Simulation summary

When the gas-phase protolysis Cu(dmap)2 + HN(CH3)2 → Cu(N(CH3)2)(dmap) + Hdmap (Hdmap: 1-dimethylamino-2-propanol, dmap: 1-dimethylamino-2-propoxide) is calculated with transition-state theory with Eckart tunneling on ωB97M-V//ωB97X-D3(BJ) (remark: this method missed its lab check on rates), the log₁₀[k_∞(100 °C)/(cm³ molec⁻¹ s⁻¹)] is -21.7, the log₁₀[k_∞(200 °C)/(cm³ molec⁻¹ s⁻¹)] is -20.3, the log₁₀[k_∞(300 °C)/(cm³ molec⁻¹ s⁻¹)] is -19.4 and the log₁₀[k_∞(400 °C)/(cm³ molec⁻¹ s⁻¹)] is -18.7.
When the gas-phase reaction of ReF6 with (CH3)3CNH2 to form Re((CH3)3CNH)F5 by proton transfer and HF elimination is calculated with transition-state theory with Eckart tunneling on PW6B95-D3(BJ)//ωB97X-D3(BJ) (remark: the same calculation in ωB97M-V missed its lab check on rates; strong spin-orbit coupling is left out), the log₁₀[k_∞(100 °C)/(cm³ molec⁻¹ s⁻¹)] is -22.1, the log₁₀[k_∞(200 °C)/(cm³ molec⁻¹ s⁻¹)] is -20.7, the log₁₀[k_∞(300 °C)/(cm³ molec⁻¹ s⁻¹)] is -19.8 and the log₁₀[k_∞(400 °C)/(cm³ molec⁻¹ s⁻¹)] is -19.2.
We ran transition-state theory with Eckart tunneling on PBE0-D3(BJ)//ωB97X-D3(BJ) on the gas-phase reaction of In(CH3)3 with (CH3)2NNH2 to form In(CH3N(CH3)NH)(CH3)2 by proton transfer and CH4 elimination (remark: the same calculation in ωB97M-V missed its lab check on rates) and found that its log₁₀[k_∞(100 °C)/(cm³ molec⁻¹ s⁻¹)] is -22.5, its log₁₀[k_∞(200 °C)/(cm³ molec⁻¹ s⁻¹)] is -21.2, its log₁₀[k_∞(300 °C)/(cm³ molec⁻¹ s⁻¹)] is -20.2 and its log₁₀[k_∞(400 °C)/(cm³ molec⁻¹ s⁻¹)] is -19.5.
We ran transition-state theory with Eckart tunneling on PBE0-D3(BJ)//ωB97X-D3(BJ) on the gas-phase protolysis NiCp2 + CH3CH2OH → Ni(CH3CH2O)Cp + CpH (remark: the same calculation in ωB97M-V missed its lab check on rates) and found that its log₁₀[k_∞(100 °C)/(cm³ molec⁻¹ s⁻¹)] is -26.0, its log₁₀[k_∞(200 °C)/(cm³ molec⁻¹ s⁻¹)] is -23.5, its log₁₀[k_∞(300 °C)/(cm³ molec⁻¹ s⁻¹)] is -21.9 and its log₁₀[k_∞(400 °C)/(cm³ molec⁻¹ s⁻¹)] is -20.7.
We ran transition-state theory with Eckart tunneling on PBE0-D3(BJ)//ωB97X-D3(BJ) on the gas-phase protolysis TaH3Cp2 + PH3 → TaH3(PH2)Cp + CpH (remark: the same calculation in ωB97M-V missed its lab check on rates) and found that its log₁₀[k_∞(100 °C)/(cm³ molec⁻¹ s⁻¹)] is -42.4, its log₁₀[k_∞(200 °C)/(cm³ molec⁻¹ s⁻¹)] is -36.2, its log₁₀[k_∞(300 °C)/(cm³ molec⁻¹ s⁻¹)] is -32.1 and its log₁₀[k_∞(400 °C)/(cm³ molec⁻¹ s⁻¹)] is -29.2.
When the vapor-phase exchange reaction of Ga(C2H5)3 with SiH3N(CH3)2 yielding Ga(N(CH3)2)(C2H5)2 and SiH3CH2CH3 is calculated with transition-state theory with Eckart tunneling on PW6B95-D3(BJ)//ωB97X-D3(BJ) (remark: not checked against measurements), the log₁₀[k_∞(100 °C)/(cm³ molec⁻¹ s⁻¹)] is -24.2, the log₁₀[k_∞(200 °C)/(cm³ molec⁻¹ s⁻¹)] is -22.6, the log₁₀[k_∞(300 °C)/(cm³ molec⁻¹ s⁻¹)] is -21.6 and the log₁₀[k_∞(400 °C)/(cm³ molec⁻¹ s⁻¹)] is -20.8.
When the gas-phase silylation NbI5 + SiH2Cl2 → Nb(SiHCl2)I4 + HI is calculated with transition-state theory with Eckart tunneling on r²SCAN-D4//ωB97X-D3(BJ) (remark: not checked against measurements), the log₁₀[k_∞(100 °C)/(cm³ molec⁻¹ s⁻¹)] is -29.0, the log₁₀[k_∞(200 °C)/(cm³ molec⁻¹ s⁻¹)] is -26.2, the log₁₀[k_∞(300 °C)/(cm³ molec⁻¹ s⁻¹)] is -24.3 and the log₁₀[k_∞(400 °C)/(cm³ molec⁻¹ s⁻¹)] is -23.0.
When the gas-phase reaction MoCl5 + Si(OH)(NH2)3 → Mo(OSi(NH2)3)Cl4 + HCl (second reactant: a molecular model of a silanol on nitride; surface modeled: silicon nitride) is calculated with transition-state theory with Eckart tunneling on PW6B95-D3(BJ)//ωB97X-D3(BJ) (remark: not checked against measurements; another of the model's groups binds in the highest saddle, which may lie too low; overstated, as the saddle lies below the reactants), the log₁₀[k_∞(100 °C)/(cm³ molec⁻¹ s⁻¹)] is -12.7, the log₁₀[k_∞(200 °C)/(cm³ molec⁻¹ s⁻¹)] is -13.6 and the log₁₀[k_∞(300 °C)/(cm³ molec⁻¹ s⁻¹)] is -14.2.
We ran transition-state theory with Eckart tunneling on ωB97M-V//ωB97X-D3(BJ) on the gas-phase reaction HfCpCl3 + Si(NH2)(OSiH3)3 → Hf(NHSi(OSiH3)3)CpCl2 + HCl (second reactant: a molecular model of an amino group on oxide; surface modeled: silicon oxynitride) (remark: not checked against measurements; another of the model's groups binds in the highest saddle, which may lie too low) and found that its log₁₀[k_∞(100 °C)/(cm³ molec⁻¹ s⁻¹)] is -23.6, its log₁₀[k_∞(200 °C)/(cm³ molec⁻¹ s⁻¹)] is -22.6, its log₁₀[k_∞(300 °C)/(cm³ molec⁻¹ s⁻¹)] is -21.9 and its log₁₀[k_∞(400 °C)/(cm³ molec⁻¹ s⁻¹)] is -21.4.
We ran transition-state theory with Eckart tunneling on CCSD(T)//ωB97X-D3(BJ) on the gas-phase protolysis Al(CH3)2Cl + HBr → Al(CH3)BrCl + CH4 (remark: the same calculation in ωB97M-V missed its lab check on rates; its basis overbinds saddles with such heavy atoms, so the barrier is probably too low) and found that its log₁₀[k_∞(100 °C)/(cm³ molec⁻¹ s⁻¹)] is -15.4, its log₁₀[k_∞(200 °C)/(cm³ molec⁻¹ s⁻¹)] is -14.9, its log₁₀[k_∞(300 °C)/(cm³ molec⁻¹ s⁻¹)] is -14.5 and its log₁₀[k_∞(400 °C)/(cm³ molec⁻¹ s⁻¹)] is -14.3.
We ran transition-state theory with Eckart tunneling on CCSD(T)//ωB97X-D3(BJ) on the gas-phase protolysis MoOF4 + (CH3)2NNH2 → MoO(CH3N(CH3)NH)F3 + HF (remark: the same calculation in ωB97M-V missed its lab check on rates; overstated, as the saddle lies below the reactants; its basis overbinds saddles with such heavy atoms, so the barrier is probably too low) and found that its log₁₀[k_∞(100 °C)/(cm³ molec⁻¹ s⁻¹)] is -10.3, its log₁₀[k_∞(200 °C)/(cm³ molec⁻¹ s⁻¹)] is -11.4, its log₁₀[k_∞(300 °C)/(cm³ molec⁻¹ s⁻¹)] is -12.0 and its log₁₀[k_∞(400 °C)/(cm³ molec⁻¹ s⁻¹)] is -12.5.
When the gas-phase reaction Ru(cyclo[CHCHCHCHN])(EtCp) + Si(NH2)4 → Ru(cyclo[CHCHCHCHN])(NH2) + Si(NH2)3(cyclo[C(CH2CH3)CHCHCHCH]) (second reactant: a molecular model of an amino group; surface modeled: silicon nitride) is calculated with transition-state theory with Eckart tunneling on PW6B95-D3(BJ)//ωB97X-D3(BJ) (remark: not checked against measurements), the log₁₀[k_∞(100 °C)/(cm³ molec⁻¹ s⁻¹)] is -58.1, the log₁₀[k_∞(200 °C)/(cm³ molec⁻¹ s⁻¹)] is -47.5, the log₁₀[k_∞(300 °C)/(cm³ molec⁻¹ s⁻¹)] is -41.5 and the log₁₀[k_∞(400 °C)/(cm³ molec⁻¹ s⁻¹)] is -37.7.
When the gas-phase abstraction Ru(cymene)(tmm) + F → Ru(cyclo[C(CH(CH3)2)CHCHC(CH2)CHCH])(tmm) + HF (cymene: p-cymene, tmm: trimethylenemethane) is calculated with transition-state theory with Eckart tunneling on ωB97M-V//ωB97X-D3(BJ) (remark: not checked against measurements; in ωB97M-V at 300 °C it's limited by collisions, so only an upper bound; overstated, as the saddle lies below the reactants), the log₁₀[k_∞(100 °C)/(cm³ molec⁻¹ s⁻¹)] is -9.3, the log₁₀[k_∞(200 °C)/(cm³ molec⁻¹ s⁻¹)] is -9.2, the log₁₀[k_∞(300 °C)/(cm³ molec⁻¹ s⁻¹)] is -9.2 and the log₁₀[k_∞(400 °C)/(cm³ molec⁻¹ s⁻¹)] is -9.2.
When the gas-phase abstraction Ir(EtCp)(CO)2 + OH → Ir(cyclo[C(CHCH3)CHCHCHCH])(CO)2 + H2O is calculated with transition-state theory with Eckart tunneling on PW6B95-D3(BJ)//ωB97X-D3(BJ) (remark: not checked against measurements; overstated, as the saddle lies below the reactants), the log₁₀[k_∞(100 °C)/(cm³ molec⁻¹ s⁻¹)] is -10.4, the log₁₀[k_∞(200 °C)/(cm³ molec⁻¹ s⁻¹)] is -11.0, the log₁₀[k_∞(300 °C)/(cm³ molec⁻¹ s⁻¹)] is -11.4 and the log₁₀[k_∞(400 °C)/(cm³ molec⁻¹ s⁻¹)] is -11.6.
When the gas-phase abstraction WH2Cp2 + CF3 → WHCp2 + CHF3 is calculated with transition-state theory with Eckart tunneling on ωB97M-V//ωB97X-D3(BJ) (remark: not checked against measurements; overstated, as the saddle lies below the reactants; strong spin-orbit coupling is left out), the log₁₀[k_∞(100 °C)/(cm³ molec⁻¹ s⁻¹)] is -12.7, the log₁₀[k_∞(200 °C)/(cm³ molec⁻¹ s⁻¹)] is -13.1, the log₁₀[k_∞(300 °C)/(cm³ molec⁻¹ s⁻¹)] is -13.3 and the log₁₀[k_∞(400 °C)/(cm³ molec⁻¹ s⁻¹)] is -13.5.
When the gas-phase abstraction Ir(acac)3 + H → Ir(CH3C(O)CHC(CH2)O)(acac)2 + H2 (acac: acetylacetonate) is calculated with transition-state theory with Eckart tunneling on PW6B95-D3(BJ)//ωB97X-D3(BJ) (remark: not checked against measurements), the log₁₀[k_∞(100 °C)/(cm³ molec⁻¹ s⁻¹)] is -12.8, the log₁₀[k_∞(200 °C)/(cm³ molec⁻¹ s⁻¹)] is -12.3, the log₁₀[k_∞(300 °C)/(cm³ molec⁻¹ s⁻¹)] is -11.9 and the log₁₀[k_∞(400 °C)/(cm³ molec⁻¹ s⁻¹)] is -11.6.
When RhCl3 + SiHCl3 → Rh(SiCl3)Cl2 + HCl (silylation, gas phase) is calculated with transition-state theory with Eckart tunneling on ωB97M-V//ωB97X-D3(BJ) (remark: not checked against measurements; a ground state's spin is unsure; overstated, as the saddle lies below the reactants), the log₁₀[k_∞(100 °C)/(cm³ molec⁻¹ s⁻¹)] is -9.6, the log₁₀[k_∞(200 °C)/(cm³ molec⁻¹ s⁻¹)] is -9.7, the log₁₀[k_∞(300 °C)/(cm³ molec⁻¹ s⁻¹)] is -10.1 and the log₁₀[k_∞(400 °C)/(cm³ molec⁻¹ s⁻¹)] is -10.6.
We ran transition-state theory with Eckart tunneling on ωB97M-V//ωB97X-D3(BJ) on the gas-phase ligand exchange Mo(CH3)3F3 + Al(CH3)3 → Mo(CH3)4F2 + Al(CH3)2F (remark: not checked against measurements; in ωB97M-V at 300 °C it's limited by collisions, so only an upper bound; overstated, as the saddle lies below the reactants) and found that its log₁₀[k_∞(100 °C)/(cm³ molec⁻¹ s⁻¹)] is -9.5, its log₁₀[k_∞(200 °C)/(cm³ molec⁻¹ s⁻¹)] is -9.5, its log₁₀[k_∞(300 °C)/(cm³ molec⁻¹ s⁻¹)] is -9.5 and its log₁₀[k_∞(400 °C)/(cm³ molec⁻¹ s⁻¹)] is -9.8.
When the gas-phase reaction GaH2(C2H5) + H2 → GaH3 + C2H6 is calculated with transition-state theory with Eckart tunneling on PW6B95-D3(BJ)//ωB97X-D3(BJ) (remark: the same calculation in ωB97M-V missed its lab check on rates), the log₁₀[k_∞(100 °C)/(cm³ molec⁻¹ s⁻¹)] is -29.1, the log₁₀[k_∞(200 °C)/(cm³ molec⁻¹ s⁻¹)] is -25.7, the log₁₀[k_∞(300 °C)/(cm³ molec⁻¹ s⁻¹)] is -23.4 and the log₁₀[k_∞(400 °C)/(cm³ molec⁻¹ s⁻¹)] is -21.7.
When the gas-phase ligand exchange Si(CH3)3(N(CH3)2) + GeH4 → SiH(CH3)2(N(CH3)2) + GeH3CH3 is calculated with transition-state theory with Eckart tunneling on PW6B95-D3(BJ)//ωB97X-D3(BJ) (remark: not checked against measurements), the log₁₀[k_∞(100 °C)/(cm³ molec⁻¹ s⁻¹)] is -57.5, the log₁₀[k_∞(200 °C)/(cm³ molec⁻¹ s⁻¹)] is -48.4, the log₁₀[k_∞(300 °C)/(cm³ molec⁻¹ s⁻¹)] is -42.4 and the log₁₀[k_∞(400 °C)/(cm³ molec⁻¹ s⁻¹)] is -38.2.
When the gas-phase ligand exchange between Ta(N(CH3)2)5 and SiH2Cl2 giving Ta(N(CH3)2)4Cl and SiH2ClN(CH3)2 is calculated with transition-state theory with Eckart tunneling on PBE0-D3(BJ)//ωB97X-D3(BJ) (remark: not checked against measurements; overstated, as the saddle lies below the reactants), the log₁₀[k_∞(100 °C)/(cm³ molec⁻¹ s⁻¹)] is -18.7, the log₁₀[k_∞(200 °C)/(cm³ molec⁻¹ s⁻¹)] is -18.2, the log₁₀[k_∞(300 °C)/(cm³ molec⁻¹ s⁻¹)] is -17.9 and the log₁₀[k_∞(400 °C)/(cm³ molec⁻¹ s⁻¹)] is -17.7.
When the gas-phase reaction SiHCl3 + CH3CH2OH → SiCl3OCH2CH3 + H2 is calculated with transition-state theory with Eckart tunneling on r²SCAN-D4//ωB97X-D3(BJ) (remark: the same calculation in ωB97M-V missed its lab check on rates), the log₁₀[k_∞(100 °C)/(cm³ molec⁻¹ s⁻¹)] is -28.2, the log₁₀[k_∞(200 °C)/(cm³ molec⁻¹ s⁻¹)] is -25.5, the log₁₀[k_∞(300 °C)/(cm³ molec⁻¹ s⁻¹)] is -23.7 and the log₁₀[k_∞(400 °C)/(cm³ molec⁻¹ s⁻¹)] is -22.4.
We ran transition-state theory with Eckart tunneling on r²SCAN-D4//ωB97X-D3(BJ) on ReF6 + Si2Cl6 → Re(SiCl3)F5 + SiCl3F (silylation, gas phase) (remark: not checked against measurements; strong spin-orbit coupling is left out) and found that its log₁₀[k_∞(100 °C)/(cm³ molec⁻¹ s⁻¹)] is -47.1, its log₁₀[k_∞(200 °C)/(cm³ molec⁻¹ s⁻¹)] is -40.4, its log₁₀[k_∞(300 °C)/(cm³ molec⁻¹ s⁻¹)] is -36.1 and its log₁₀[k_∞(400 °C)/(cm³ molec⁻¹ s⁻¹)] is -33.0.